We ran rMS-RPBEl on CaAgTeBr (R-3m) (on the lattice of CaAgTeI) and found that its mean electron mass is 0.34 electron masses.
We ran GLLB-SC on CdZn<sub>5</sub>Se<sub>4</sub>Te<sub>2</sub> (P31m) and found that its mean electron mass is 0.11 electron masses.
We ran DFT-LDA on C<sub>6</sub>H<sub>2</sub>Br<sub>4</sub> (P2<sub>1</sub>/c) (at the lattice parameters of C<sub>6</sub>H<sub>2</sub>Cl<sub>4</sub>) (remark: doubtful) and found that its mean electron mass is 2.26 electron masses.
We ran DFT (PBEsol) on Sr<sub>2</sub>Bi<sub>2</sub>O<sub>2</sub>Se<sub>3</sub> (C2/m) and found that its mean electron mass is 0.32 electron masses.
When Sc<sub>2</sub>VAsO<sub>8</sub> (I-4) is calculated with r2SCAN meta-GGA, the mean electron mass is 3.49 electron masses.
We ran r2SCAN+D3(BJ) on elemental sulfur (S) (P2<sub>1</sub>/c) (under 2 GPa) (remark: doubtful) and found that its mean electron mass is 1.21 electron masses.
We ran BLYP on La<sub>4</sub>AlSiNO<sub>8</sub> (P2<sub>1</sub>/c) and found that its mean electron mass is 0.80 electron masses.
When orthorhombic distrontium silicide is calculated with DFT (PBEsol) (remark: doubtful: the gap is so narrow that the bands may be inverted), the mean electron mass is 0.14 electron masses.